crystal  space group  system  measured  functional  result
monoclinic CuAlTe2  Pm  -  CuAlTe2 (I-42d): band gap 2.06 eV  TASK  calculated smallest direct gap 1.909 eV
tetragonal AuCu4  I4/m  (110)-oriented surface, film 16.5 angstroms in thickness  -  GGA-PBEsol  calculated band gap 0.00 eV